DFT results

PBEsol + spin-orbit coupling + Landauer transport predicts that Si at the Σ5 (310)[001] symmetric tilt grain boundary in fcc Ir (interstitial, 1.07 solute atoms per nm²) (remark: the same calculation in r2SCAN missed its lab check on pure metals' clean boundaries; may not be converged) has an excess specific resistance relative to the clean boundary of -0.049 fΩ m², a specific resistance (resistance × area) of 0.777 fΩ m², a mean electron reflectivity of 60.3 % and a Landauer conductance divided by cross-sectional area of 0.7755 ×10¹⁵ S/m².
HSE06 hybrid DFT gives substitutional W at the S site in a freestanding 2H-WS2 monolayer under a compressive biaxial strain of 2% (remark: the same atoms are lower as another defect; such values missed their lab check) a charge-state transition level (1+/0) referenced to the VBM of 0.91 eV, a charge-state transition level (1+/0) under the CBM of 1.64 eV, a (+1/0) charge transition level relative to the vacuum level of -5.12 eV, a charge-state transition level (0/1-) referenced to the VBM of 2.04 eV, a charge-state transition level (0/1-) under the CBM of 0.51 eV and a (0/-1) charge transition level relative to the vacuum level of -3.99 eV.
a collision-limit estimate on r²SCAN-D4//PBE0-D3(BJ) predicts that the gas-phase reaction Sn(NMe2)(OiPr)3 → Sn(NMe2)(OiPr)2 + OiPr (remark: not checked against measurements) has a common logarithm of an upper bound on the high-pressure-limit rate constant in s⁻¹ at 200 °C of -8.3, a common logarithm of an upper bound on the high-pressure-limit rate constant in s⁻¹ at 300 °C of -3.1 and a common logarithm of an upper bound on the high-pressure-limit rate constant in s⁻¹ at 400 °C of 0.6.
RPBE ΔSCF on r²SCAN+rVV10 geometries gives a surface Si atom (bonded to 4 Ni and Si, and to C of the adsorbate; level with the adsorbate-free surface's top heavy atom; one of 3 alike) beside intact adsorbed benzene on pristine NiSi(010) in the Pnma setting with b as the smallest lattice parameter (at a coverage of 0.89/nm²) (remark: its lab check passed, but had no case like this; the thin slab distorts; the surface is metastable, as it has a lower form) a BE(Si 2p3/2) relative to the Fermi edge with single-line experimental calibration of 99.65 eV and a Si 2p3/2 core-level shift with respect to the substrate line of -0.03 eV.
r²SCAN-D4/SMD//B3LYP-D4 predicts that the aqueous cleavage of the Si-O bond of Si(CH3)(OH)2-OSiH3 (a cluster model of a low-k organosilicate) by water (helped by F⁻) (extra explicit waters: 3, etchant: 1 M, mechanism: associative) (remark: this method missed its lab check) has a Gibbs free energy of association of the separated reactants into the reactant complex at 25 °C of 3.5 kJ mol⁻¹, a G(TS1) − G(separated reactants) for Si–O formation at 25 °C of 69.2 kJ mol⁻¹, a Gibbs free energy of the intermediate (adduct) relative to the separated reactants at 25 °C of 65.8 kJ mol⁻¹, a ΔG(separated reactants → TS2) for Si–O bond cleavage with transfer of hydrogen at 25 °C of 93.9 kJ mol⁻¹ and a Gibbs energy ΔG of the post-reactive complex relative to the reactants at infinite separation (25 °C) of 9.6 kJ mol⁻¹.
HSE06 on r²SCAN+rVV10 geometries predicts that defective TiO2 (structure type α-PbO2) with 1 O missing and 2 Ti substituted by Er in 12 f.u. (stress-free P1 structure, lowest-energy arrangement identified) (remark: not checked against measurements; the α-PbO2-type cell is partly reconstructed; the α-PbO2-type cell's phonons weren't tested; 4f levels left out) has a computed band gap of 4.33 eV.
r²SCAN+rVV10 predicts that the etch step NF3(g) → F (on 1 Re) + NF2 (on 1 Re) (NF3 breaking its N-F bond) on bare Re(0001) (1.05 nm² cell) (remark: not checked against measurements) has an activation barrier relative to the adsorbed state of 0.04 eV, an energy of the TS referenced to the separated reactants of -0.57 eV, a reverse activation energy of 2.55 eV and an overall activation barrier (maximum energy increase from any state to a subsequent one) of 0.04 eV.
LAK on r²SCAN geometries predicts that an O atom (bonded to 1 In and 2 Zn at 1.91 to 2.08 Å) in InGaZnO4 in a low-density amorphous state at 4.75 g/cm³ (defect-free, melt-quenched sample 8) (remark: such values missed their lab check; a learned potential made the glass) has a NQCC C_Q for ¹⁷O of 5.58 MHz.
RPBE on r²SCAN geometries predicts that 1/3[2-1-10](0001) slip in Mg [P6_3/mmc, No. 194] (remark: not checked against measurements) has an unstable stacking fault energy γ_usf with relaxation only normal to the slip plane of 258 mJ/m².
HSE06 hybrid DFT gives interstitial Cl in non-crystalline In-Ga oxide of metal ratio In:Ga = 2:1 (at a site where it relaxes in charge state -1 to a chloride ion with Cl–In bond lengths of 2.61, 2.61 and 2.89 Å, Fermi level at the CBM, relative to ½Cl2) (remark: a learned potential made the glass; not checked against measurements; one site in one model) an energy required to form the defect in charge state -1 of -0.04 eV.
ωB97M-V//ωB97X-D3(BJ) predicts that SCl2⁻ formation by gas-phase elimination of atomic Cl from SCl3⁻ (remark: not checked against measurements) has a D(0 K) of 2.63 eV.
HSE06 hybrid DFT gives Pt_Ga in wurtzite GaN (total magnetic moment 1 μB for q = +2 and 2 μB for q = +1) (remark: such values missed their lab check) a free-to-bound emission linewidth at 0 K (electron capture in charge state +2) of 0.37 eV.
r²SCAN+rVV10 predicts that the reaction Si-O + HBr → Si-Br + H-O of one molecule with one Si-O bond in amorphous organosilicate dielectric (SiCOH) with a CH2 bridge fraction of 0.25 (model composition Si32C16O48H32) (product structure from scission of a representative 1.62 Å bond in a 136° Si–O–Si bridge, target Si originally bound to 4 O, departing O to 2 Si) (remark: the glass is a bond-switching model; the attacked bond doesn't fully break) has a Si–O distance for the scissile bond (attacked to departing atom) of 2.00 angstrom, a distance of the molecule's bromine atom from the attacked silicon atom of 2.32 angstrom, a distance d(Br–H) between the molecule's Br and the H being transferred of 3.61 angstrom and a distance of the transferred hydrogen atom from the leaving oxygen atom of 0.98 angstrom.
rev-vdW-DF2 gives an adlayer of NO on Si-terminated HfSi(210) (axes b < c < a) (1.07 nm² cell) (remark: at best metastable in rev-vdW-DF2; lies above a mixture of thinner and denser layers in rev-vdW-DF2) a work function for an areal density of 6.5 adsorbates per nm² of 6.33 eV and an adsorbate Bader charge, averaged over the adlayer, at 6.5 adsorbates/nm² of -1.81 e.
CCSD(T)//ωB97X-D3(BJ) predicts that the gas-phase dissociative ionization e⁻ + GaMe(NMe2) → Ga(NMe2)⁺ + CH3 + 2 e⁻ (remark: not checked against measurements) has a thermodynamic threshold (T = 0 K) of 8.62 eV.
RPBE ΔSCF on r²SCAN+rVV10 geometries gives a C atom (bonded to 3 H and C; one of 4 alike) of intact adsorbed SiH3(NiPr2) on 0.25 ML O(hcp)/Ru(0001)-(2×2) (at a coverage of 0.99/nm²) (remark: not checked against measurements; at best metastable, as a reacted form is lower; the hole is probably overscreened in this small cell) a vacuum-referenced C 1s binding-energy shift (work function of the adsorbate-free surface added) vs. gas-phase SiH3(NiPr2) (C bonded to 3 H and C) of -0.82 eV.
r2SCAN meta-GGA gives an added Al atom in a-Ti38B25N37 (atom relaxed after insertion at the largest voids, unweighted mean over sites) (remark: a learned potential made the glass) a Bader charge of Al at its equilibrium site of 2.27 e, a volume of the Bader basin of Al at its resting site of 5.0 Å^3, a local moment on the Al atom at its resting site of 0.0 Bohr magnetons and a distance from Al to its nearest neighbor at rest of 1.91 angstrom.
HSE06 hybrid DFT gives Pca2₁ HfO2 with Lu on 3.12% and Ta on 3.12% of the cation sites (0 GPa, Hf30LuTaO64 quasirandom supercell, single configuration) (remark: not checked against measurements) a lattice constant a of 5.248 angstrom, a lattice parameter b of 5.036 angstrom and a lattice parameter c of 5.065 angstrom.
RPBE//rev-vdW-DF2 predicts that the reaction [RuCl2(CO)3]2(g) + 5/3 Si3H8(g) → Ru2Si3(s) + 2 SiCl2(g) + 6 CO(g) + 20/3 H2(g) (remark: this method missed its lab check, putting depositions too far uphill) has a ΔEel for the reaction of 1.80 eV, a Gibbs free energy of reaction at 200 °C and 1 bar partial pressure of each gas of -6.29 eV, a Gibbs free energy of reaction at 300 °C and 1 bar partial pressure of each gas of -7.81 eV and a Gibbs free energy of reaction at 400 °C and 1 bar partial pressure of each gas of -9.31 eV.
r²SCAN+rVV10 gives an unsupported 8-cation-layer HfO2 (100) slab cleaved from the tetragonal P42/nmc phase (indexed with a = 3.6 Å, b = 3.6 Å, c = 5.2 Å, coverage of 5 H2O per 37 Å² on each surface) (remark: not checked against measurements; it may have no barrier to the lower form; some molecules are loosely bound and turn easily; sensitive to the arrangement of H; only metastable; the k-mesh can miss a band edge) a bulk-referenced electron affinity (average of the two surfaces) of 1.02 eV.
PBEsol + Landauer transport gives interstitial C impurity in the Σ23 (5 -14 3)/(-5 -13 6) asymmetric boundary of bcc Mo, misorientation angle 40.5° (82 sites prescreened with a machine-learned potential, this one at rank 52 from the most stable, 0.66 solute atoms per square nanometre) (remark: the same calculation in r2SCAN missed its lab check on pure metals' clean boundaries) an excess specific resistance relative to the clean boundary of 0.045 fΩ m², a specific resistance (resistance × area) of 0.936 fΩ m², an average electron reflection coefficient, incident from the (5 -14 3) grain of 54.3 %, an average electron reflection coefficient, incident from the (-5 -13 6) grain of 53.8 % and a Landauer conductance divided by cross-sectional area of 0.5772 ×10¹⁵ S/m².
TASK on r²SCAN geometries gives Si-site-doped SiGe (F-43m) with 8.7×10²⁰ In atoms per cm³ (3.7% of that sublattice) (ordered alloy, periodic dopants in charge state q = 0, undoped lattice parameters from r2SCAN, w/o SOC) (remark: not checked against measurements) a ΔE_VBM (doped minus undoped, host cores aligned) of 0.258 eV, a Bloch spectral weight of the VB edge of 81 %, an In-projected weight of the valence-band edge of 7.9 %, an EC(doped) − EC(undoped) with the host cores aligned of 0.057 eV, a spectral weight retained by the conduction band edge of 97 % and a fraction of the conduction band edge state on indium of 1.1 %.
DFT (PBEsol) gives orthorhombic (oIII, Pca2_1) ZrO2 with 3.12% of its oxygen sites left vacant without charge compensation (relaxed lattice, Zr32O62 simulation cell) (remark: not checked against measurements) a mean static dielectric constant at fixed strain of 26.2, an ε∞ (mean) of 6.09, a static relative permittivity εr along the long axis a at constant strain of 23.1, a clamped static relative permittivity along b of 28.5 and a κ along the polar axis c (static, fixed strain) of 27.1.
r²SCAN+rVV10 gives an N atom (bonded to C and N, and to Ti of the surface) of intact adsorbed benzotriazole on TiSi2(001) (Strukturbericht C54, clean surface) (at a coverage of 0.64/nm²) (remark: the thin slab distorts; the surface is metastable, as it has a lower form) a d(N–C) of 1.39 angstrom, a bond distance R(N–N) of 1.40 angstrom, a distance from adsorbate N to the bonded surface Ti atom of 2.16 angstrom and a height h above the top non-H atom of the adsorbate-free slab of 1.7 angstrom.
ωB97X-D3(BJ) gives gaseous Ru(PhEt)(dmbd)⁻ (doublet, anion of: (2,3-dimethylbutadiene)(ethylbenzene)ruthenium) (remark: the ion is at best metastable) a Ru Hirshfeld charge of 0.35 e, a Hirshfeld charge on the ethylbenzene ligand of -0.67 e, a Hirshfeld charge on the 2,3-dimethylbutadiene ligand of -0.68 e, a Hirshfeld spin on Ru of 0.14, a Hirshfeld spin population on the ethylbenzene ligand of 0.79 and a Hirshfeld spin population on the 2,3-dimethylbutadiene ligand of 0.07.
r2SCAN meta-GGA gives hydrogen interstitial (H_i) in a-In-Ga-Zn-O with In:Ga:Zn = 1:3:6 (charge -1, H bonded to an O whose neighbours are Ga at 2.00 Å, Zn at 2.10 Å, Zn at 2.15 Å, next O at 1.75 Å from the H) (remark: a learned potential made the glass; this method's wavenumbers just missed their lab check) an O-H stretching vibration wavenumber without anharmonic correction of 3266 cm-1, an interatomic distance of the O–H bond of 0.987 angstrom and a H Bader charge of 0.62 e.
ωB97M-V/SMD//B3LYP-D4 with 12 explicit outer waters predicts that the aqueous-phase conversion of [TiO(OH)4]²⁻ to [TiO(C3H2O4)(OH)2]²⁻ with uptake of one C3H4O4 and release of 2 H2O (ligand, in any protonation state: malonate) (remark: not checked against measurements, and ωB97M-V/SMD's mean absolute error on binding constants is 1.8 log units) has a logarithmic equilibrium constant log K at 25 °C of 14.8 and a standard reaction free energy ΔG° at 25 °C of -84.3 kJ mol⁻¹.
optB86b-vdW gives a bilayer of MoSSe (S-Mo-Se from the bottom) on MoSe2 midway between AbA BcB and AbA CaC stacking (stacking listed bottom to top, anions in uppercase, layers strained to a common in-plane lattice constant) (remark: not checked against measurements; sensitive to the choice of valence shells) an E − E(AbA BcB) of 20.46 meV per unit cell and an interlayer gap Δz between the interfacial atomic planes of 3.196 angstrom.
ωB97M-V//ωB97X-D3(BJ) gives the electron-induced dipolar dissociation of gaseous TeI3 into I⁻ and TeI2⁺ (remark: not checked against measurements) a thermodynamic threshold (T = 0 K) of 5.74 eV.
r²SCAN + transition-state theory with a kT/h prefactor predicts that an O vacancy near the interface of Hf0.5Zr0.5O2/SiO2 on Si(001) (0.1 Å into the amorphous SiO2 from interface 2, the first interface of SiO2 with Hf0.5Zr0.5O2, total charge +2, reaction: H in the O vacancy + H on a nearby anion → the vacancy + H2) (remark: one path at one site in one model; not checked against measurements) has a base-10 logarithm of the zero-point-corrected forward rate in s⁻¹ at 125 °C of 9.5, a base-10 logarithm of the zero-point-corrected forward rate in s⁻¹ at 400 °C of 11.1, a log10(k_reverse [s⁻¹]) at 125 °C, incl. ZPE of -3.1 and a log10(k_reverse [s⁻¹]) at 400 °C, incl. ZPE of 3.7.
RPBE predicts that Mg segregated at the fcc Cu Σ5 (210)[001] symmetric tilt GB (solute concentration per unit boundary area: 1.17 nm⁻²) (remark: the same calculation in r2SCAN missed its lab check) has a segregation energy at the most favorable segregation site, referenced to the lowest-energy bulk Cu site (negative means segregation is favorable) of -0.50 eV.
ωB97M-V//ωB97X-D3(BJ) predicts that gaseous FeCpEt(CO) (name: carbonyl(cyclopentadienyl)(ethyl)iron) (remark: not checked against measurements) has a vertical detachment energy of the rearranged anion of 1.14 eV.